DFT results

When Ru5Si2SnY2 in P4/mbm is calculated with r2SCAN, the nearest neighbours (Ru–Si) is 2.37 Å, the nearest neighbours (Ru–Sn) is 2.77 Å and the nearest neighbours (Y–Si) is 2.86 Å. We ran r2SCAN+rVV10 on I6LiPb2Tl in R3 and found that its volume is 40.7 Å³/atom. We ran r2SCAN on Au2GaLaZn in I-4m2 and found that its elastic constant (C11) is 127 GPa, its elastic constant (C12) is 74.1 GPa, its elastic constant (C13) is 92.6 GPa, its elastic constant (C33) is 107 GPa, its elastic constant (C44) is 28.9 GPa and its elastic constant (C66) is 5.0 GPa. We ran r2SCAN on Cu2SeTeTl in I4mm and found that its states at Fermi level with spin-orbit coupling is 0.28 per eV per atom.